reaction Rh(Cp)* + O* → Rh(cyclo[CCHCHCHCH])* + OH* on Rh(100)
functional: harmonic transition-state theory on rev-vdW-DF2
remark: this method missed its lab check on barriers; an adsorbate's ring lies on the surface, and has nearly left its metal
log10(k_rev/s⁻¹) at 300 °C, per site at unit coverages: 0.1